At the PBEsol level, AsPt3Y(100) surface (I4mm, tetragonal) (d_slab = 10.0 Å) shows an E_surf of 1.59 J/m^2. At the HSE06 level, Li substituting for Mg (site 1 of 2) in CaMg6Y (P4/mmm) (1 in 24) (remark: doubtful: it includes the strain energy of another functional's geometry) shows a ΔE_sub of 0.20 eV. At the PBEsol level, BrCl4Na5(110) surface (C2/m, monoclinic) (d_slab = 11.4 Å) shows an electron affinity χ of 2.04 eV. According to HSE06, Ag8AuPt2(001) surface (C2/m, monoclinic) (d_slab = 6.1 Å) has a calculated band gap of 0.00 eV. At the SCAN level, Ga6Ge5 (R-3c, rhombohedral) shows a calculated HOMO-LUMO energy gap ΔEHL of 0.000 eV. According to HISS, Se substituting for Cl in Rb3LaCl6 (R-3) (1 in 18) has a calculated largest energy gap near the Fermi level of 2.560 eV, a calculated HOMO-LUMO energy gap ΔEHL of 2.389 eV, a total spin magnetic moment of the cell of 1 Bohr magnetons and a maximum local spin moment of 0.760 Bohr magnetons. According to HISS+SOC, the (100) surface of BaMgS2 (Pnma) (3.6 Å film) has an electron affinity χ of 2.03 eV. According to HISS, Al2MoN4W(11-20) surface (P3m1, trigonal) (d_slab = 4.5 Å) has a calculated min. direct gap of 0.742 eV.